According to r2SCAN on r2SCAN+rVV10 geometries, the reaction Si-C + H2 → Si-H + H-C of one molecule with one Si-C bond in amorphous silicon oxycarbide with 9% C and no H (modelled as Si42C10O64) (at one 2.05 Å bond picked for a low transition state, with the attacked Si bonded to 2 O and 2 C, and the leaving C to 4 Si at angles of 100°, 101° and 113° to the bond) (remark: the same calculation in r2SCAN+rVV10 missed its lab check on reaction energies; the glass is a bond-switching model) has a reaction energy ΔE referenced to the isolated molecule and the bare glass, negative if favorable of -0.12 eV.

According to r2SCAN+rVV10//rev-vdW-DF2, the reaction IrF* → Ir* + F* on Al/Ir-terminated IrAl(110) (remark: this method puts whole depositions too far uphill) has a ΔE of reaction with adsorbates at infinite separation of 0.35 eV.

At the optB88-vdW//rev-vdW-DF2 level, the surface reaction Ta(NH3)Cl4* → TaCl4* + NH3* on the N termination of ε-phase TaN(10-11) (remark: this method puts whole depositions too far uphill) shows a ΔE of reaction with adsorbates at infinite separation of -0.84 eV.

At the r2SCAN on r2SCAN+rVV10 geometries level, the reaction Si-CH3 + H2O → Si-OH + CH4 of one molecule with one Si-CH3 bond in organosilicate glass (SiCOH) with CH3/Si = 2/3 (Si27C18O45H54 model) (averaged over 3 representative bonds) (remark: the same calculation in r2SCAN+rVV10 missed its lab check on reaction energies; the glass is a bond-switching model) shows a ΔE_rxn (vs. free molecule + empty glass, by-product removed to the gas phase, negative = favourable) of -1.28 eV.

According to RPBE//rev-vdW-DF2, the reaction Si(CH3)3(N(C(CH3)(NCH3))(CH3))* → Si(CH3)2(N(C(CH3)(NCH3))(CH3))* + CH3* on Cu(111) (remark: not checked against measurements) has a ΔE of reaction with adsorbates at infinite separation of 0.82 eV.

According to ωB97M-V//r2SCAN+rVV10, the reaction triazole → C2H2N3* + H* (by N-H scission, opening one of the surface's Si-N bonds; triazole = 1,2,4-triazole) on a-Si3N4 slab terminated by NH2 (4.3 nm⁻²) and NH (4.3 nm⁻²) (1.16 nm² supercell) (remark: not checked against measurements; its edge-sharing tetrahedra may be unusually reactive; one patch of a glass that a learned potential made; the slab has a lower form) has a final-state energy with products adsorbed, relative to reactants at infinite separation of -0.96 eV.

At the r2SCAN+rVV10//rev-vdW-DF2 level, the reaction HCl* + O* → OH* + Cl* on Al-terminated Al3Ti(110) (remark: not checked against measurements) shows a ΔE of reaction with adsorbates at infinite separation of -0.71 eV.

At the RPBE//rev-vdW-DF2 level, the reaction CHCHC* → CCHC* + H* on Si-terminated TiSi(210) (axes b < c < a) (remark: not checked against measurements) shows a ΔE of reaction with adsorbates at infinite separation of 0.56 eV.

At the r2SCAN+rVV10//rev-vdW-DF2 level, H atom transfer from adsorbed CH3O to the Al-terminated Al3Ta(110) surface, leaving HCHO* (remark: not checked against measurements) shows a ΔE of reaction with adsorbates at infinite separation of 1.30 eV.

At the r2SCAN+rVV10 level, the reaction SiH3CH3(g) → SiH2CH3* + H* (dissociative adsorption; SiH2CH3 goes to the Ge atom and H to the B atom) at the two atoms of one dimer (bare Ge and bare B) on adsorbate-free Ge(001)-(2×1) (2.56 nm² surface cell) (remark: not checked against measurements) shows an energy change on going from the separated reactants to the product of -1.76 eV.

According to optB88-vdW//rev-vdW-DF2, the transfer of CH3C(CH2)(CH3)N from adsorbed Ta(CH3C(CH2)(CH3)N) onto the Si-terminated TaSi2(10-12) surface leaving Ta as an adatom (remark: this method puts whole depositions too far uphill) has a ΔE of reaction with adsorbates at infinite separation of 0.37 eV.

According to rev-vdW-DF2//r2SCAN+rVV10, the reaction HfCl4 → HfCl3* + Cl* at a full inhibitor layer of 2,2,6,6-tetramethyl-3,5-heptanedione (enol) (bound by Hthd → C11H19O2* + ½ H2; 1.3 per nm²) on clean W(110) (1.48 nm² supercell) (remark: not checked against measurements) has a final-state energy with products adsorbed, relative to reactants at infinite separation of -1.12 eV.

At the RPBE//rev-vdW-DF2 level, *CH3CH2C(O)CHCHCHCH → *CH3CHC(O)CHCHCHCH + *H over Rh(111) (remark: not checked against measurements) shows a ΔE of reaction with adsorbates at infinite separation of -0.08 eV.

At the rev-vdW-DF2//r2SCAN+rVV10 level, the reaction N-H* + PH2(tBu) → N-PH(tBu)* + H2 (PH2(tBu) = (tert-butyl)phosphine) on amorphous Si2N2O with 1.7 NH2, 3.4 OH and 3.4 NH per nm² (1.18 nm² cell) (remark: not checked against measurements; its edge-sharing tetrahedra may be unusually reactive; one patch of a glass that a learned potential made; the gaseous product is hardly bound there; the slab has a lower form) shows a final-state energy with products adsorbed, relative to reactants at infinite separation of 0.05 eV.

According to r2SCAN+rVV10, the reaction CoCp2 → C10H9Co* + H* (by C-H scission; CoCp2 = bis(cyclopentadienyl)cobalt) at a full inhibitor layer of aniline (bound by aniline → C6H6N* + ½ H2; 2.0 per nm²), less one molecule per cell, on clean Co(0001) (1.47 nm² supercell) (remark: not checked against measurements; its electronic state is in doubt) has a final-state energy with products adsorbed, relative to reactants at infinite separation of -1.68 eV.

According to r2SCAN+rVV10, the reaction SiHCl3 → SiHCl2* + Cl* on bare Si(100), with buckled dimers (p(2×2)) (1.18 nm² cell) (remark: not checked against measurements) has a final-state energy with products adsorbed, relative to reactants at infinite separation of -2.45 eV.